PBE0 gives CaNb2O4 [Pbcm] an optical permittivity ε_opt of 7.67, a lowest optical phonon frequency ω_opt(Γ) of 34 cm-1 and a highest phonon frequency at Γ with the non-analytical term correction of 746 cm-1. HSE06, on the structure from r2SCAN+U gives monoclinic Li2Al2CrSbO8 [Cm] an optical permittivity ε_opt of 3.45. HSE06 gives MgTa2N4 [Cmcm] an optical permittivity ε_opt of 9.11, a lowest optical phonon frequency ω_opt(Γ) of 23 cm-1 and a highest phonon frequency at Γ with the non-analytical term correction of 898 cm-1. r²SCAN gives ScAlO3 perovskite [Pnma] an optical permittivity ε_opt of 4.11, a lowest optical phonon frequency ω_opt(Γ) of 151 cm-1, a highest phonon frequency at Γ with the non-analytical term correction of 811 cm-1, a mean wavenumber of the polar vibrational modes of 283 cm-1 and a lowest principal static relative permittivity of 15.9. r2SCANh predicts that delafossite silver indium oxide [R-3m] has an optical permittivity ε_opt of 4.74, a lowest optical phonon frequency ω_opt(Γ) of 81 cm-1 and a highest phonon frequency at Γ with the non-analytical term correction of 654 cm-1. B3LYP predicts that ZnS [R3m] has an optical permittivity ε_opt of 5.17, a lowest optical phonon frequency ω_opt(Γ) of 51 cm-1 and a highest phonon frequency at Γ with the non-analytical term correction of 334 cm-1. Experimentally, ZnS (phase not stated) has an electronic permittivity of 5.2 (optical dielectric constant). r²SCAN gives monoclinic CsCd2I5 [P21/m] an optical permittivity ε_opt of 3.97. PBEsol+U, on the structure from r2SCAN+U gives Pr2CuFeO6 [P21/c] an optical permittivity ε_opt of 21.59. r²SCAN predicts that monoclinic yttrium digermanate (Y2Ge2O7) [P21/c] has an optical permittivity ε_opt of 3.31, a lowest optical phonon frequency ω_opt(Γ) of -44 cm-1 and a highest phonon frequency at Γ with the non-analytical term correction of 1009 cm-1. HSE06 gives monoclinic CaY2Te4 [P2/m] an optical permittivity ε_opt of 6.83, a lowest optical phonon frequency ω_opt(Γ) of 53 cm-1 and a highest phonon frequency at Γ with the non-analytical term correction of 216 cm-1. B3LYP predicts that rocksalt zinc(II) oxide has an optical permittivity ε_opt of 4.48, a lowest optical phonon frequency ω_opt(Γ) of 199 cm-1 and a highest phonon frequency at Γ with the non-analytical term correction of 541 cm-1. Experiment gives ZnO (wurtzite, P63mc) an electronic permittivity of 3.75. r2SCANh gives triclinic Ag2HgGeTeS3 [P1] an optical permittivity ε_opt of 7.54, a lowest optical phonon frequency ω_opt(Γ) of 20 cm-1 and a highest phonon frequency at Γ with the non-analytical term correction of 385 cm-1.